{"formula": "amorphous InGaZnO4", "case": "O atom (bonded to 1 In, 1 Ga and 2 Zn; 2.76 Å from the defect) at an O vacancy (charge +2; the missing O was bonded to 1 In, 2 Ga and 1 Zn; nearest metals In at 2.3 Å, Zn at 2.3 Å, Ga at 2.4 Å, Ga at 2.7 Å and Ga at 2.9 Å)", "xc": "HSE06 on r2SCAN geometries", "remark": "such values missed their lab check; a learned potential made the glass; includes a lasting rearrangement of the glass", "nuclear quadrupole coupling constant C_Q of ¹⁷O [MHz]": 1.49}